Formula, System, Theory, Remark, Molecular adsorption energy (negative if bound) [eV]
clean TiC (100) facet, "RuO4 adsorbed, surface cell area 1.21 nm²", RPBE//r²SCAN+rVV10, not checked against measurements; a structure isn't fully relaxed, -2.08
amorphous HfO₂ with 6.7×10¹⁴ OH/cm², "tris(cyclopentadienyl)lanthanum adsorbed on a full inhibitor layer of butanethiol (bound by BuSH + OH* → C4H9S* + H2O; 3.3 per nm²), surface cell area 1.19 nm²", r²SCAN+rVV10, not checked against measurements; includes a rearrangement of the surface; one patch of a glass that a learned potential made, -1.20
"SiC (4H polytype, (0001) surface, one OH bound to each top Si)", "(1-ethyl-1,4-cyclohexadiene)(ethylbenzene)ruthenium adsorbed, surface cell area 0.98 nm²", optB88-vdW//r²SCAN+rVV10, not checked against measurements; crowded by its periodic images; on the hexagonally stacked one of this polytype's two terraces, -1.14
clean TiN (100) facet, "Mo(CO)6 adsorbed on a full inhibitor layer of ethanethiol (bound by EtSH → C2H5S* + ½ H2; 5.0 per nm²), surface cell area 1.78 nm²", optB88-vdW//r²SCAN+rVV10, not checked against measurements; its electronic state is in doubt, -0.52
bare Co(0001), "dicobalt hexacarbonyl tert-butylacetylene adsorbed, 1.47 nm² cell", RPBE//r²SCAN+rVV10, not checked against measurements, -0.64
amorphous SiO₂ with 4.1×10¹⁴ OH/cm², "bis(ethylcyclopentadienyl)ruthenium adsorbed on a full inhibitor layer of phenylphosphonic acid (bound by PhPO3H2 + OH* → PC6H6O3* + H2O; 3.4 per nm²), surface cell area 1.45 nm²", rev-vdW-DF2//r²SCAN+rVV10, not checked against measurements; one patch of a glass that a learned potential made; the slab has a lower form, -0.61
"amorphous MoO₃ surface bearing 4.1 OH groups per square nanometer, a model of the native oxide on Mo metal", "MoCl5 adsorbed on a full inhibitor layer of bis(dimethylamino)dimethylsilane (bound by SiMe2(NMe2)2 + H* → SiC4H12N* + C2H7N; 2.0 per nm²), surface cell area 1.46 nm²", rev-vdW-DF2//r²SCAN+rVV10, not checked against measurements; a structure isn't fully relaxed; one patch of a glass that a learned potential made, -0.73
"W(110), with half a layer of O in threefold hollows (2×1)", "HfCl4 adsorbed on a full inhibitor layer of butanethiol (bound by BuSH → C4H9S* + ½ H2; 5.3 per nm²), less one molecule per cell,, 1.70 nm² cell", optB88-vdW//r²SCAN+rVV10, "not checked against measurements; the adsorbed precursor has a lower state, perhaps behind a barrier; the reference layer relaxed to a lower form", -0.66
Cu(111) (clean surface), "bis(ethylbenzene)molybdenum adsorbed, surface cell area 1.48 nm²", optB88-vdW//r²SCAN+rVV10, not checked against measurements; a structure isn't fully relaxed; crowded by its periodic images; the adsorbed molecule is an ion, -1.58
bare Pt(111), "H2 adsorbed on a full inhibitor layer of pyridine (bound by pyridine → C5H4N* + ½ H2; 4.2 per nm²), 1.67 nm² cell", optB88-vdW//r²SCAN+rVV10, r2SCAN+rVV10 missed its lab check on layers' densities and losses, -0.07
clean distorted cubic-phase TaN(100), "HfCl4 adsorbed on a full inhibitor layer of (dimethylamino)trimethylsilane (bound by SiMe3(NMe2) → SiC5H14N* + ½ H2; 1.9 per nm²), surface cell area 1.54 nm²", optB88-vdW//r²SCAN+rVV10, not checked against measurements; its electronic state is in doubt; the ideal slab's distortion is peculiar to this cell, -2.49
bare Mo(110), "H2 adsorbed on a full inhibitor layer of trimethoxy(phenyl)silane (bound by SiPh(OMe)3 → SiC9H13O3* + ½ H2; 1.3 per nm²), 1.54 nm² cell", r²SCAN+rVV10, this method missed its lab check on layers' densities and losses, -0.38
clean (001) surface of C54-TiSi₂, "H2 adsorbed on a full inhibitor layer of butylphosphonic acid (bound by BuPO3H2 → PC4H10O3* + H*; 3.8 per nm²), surface cell area 1.57 nm²", RPBE//r²SCAN+rVV10, r2SCAN+rVV10 missed its lab check on layers' densities and losses; the slab has a lower form, 0.17
"amorphous WO3 with 4.1 OH per nm² (a model of tungsten's native oxide), carrying the product of O-H* + Ru(EtCp)(NC4H4) → O-Ru(EtCp)* + pyrrole", "H2 adsorbed, surface cell area 1.46 nm²", HSE06-D3(BJ)//r²SCAN+rVV10, not checked against measurements; includes a rearrangement of the surface; one patch of a glass that a learned potential made; the reference surface relaxed to a lower form, -0.61
a-Si₃N₄ surface bearing 4.3 NH₂ groups and 4.3 NH groups per nm², "tricarbonyl(trimethylenemethane)ruthenium adsorbed on a full inhibitor layer of octylphosphonic acid (bound by OctPO3H2 + NH2* → PC8H18O3* + NH3; 4.3 per nm²), less one molecule per cell,, surface cell area 1.16 nm²", ωB97M-V//r²SCAN+rVV10, "not checked against measurements; energies may be too low, as the slab itself rearranged; one patch of a glass that a learned potential made; the reference layer relaxed to a lower form; the slab has a lower form", -0.78
"Si(100)-(2×1), with one H on each dimer atom, carrying the product of Mo(PhEt)2 → Mo(PhEt)* + PhEt (with further changes of bonds)", "H2 adsorbed, 1.18 nm² cell", ωB97M-V//r²SCAN+rVV10, not checked against measurements; the precursor's own reaction is doubtful, -0.12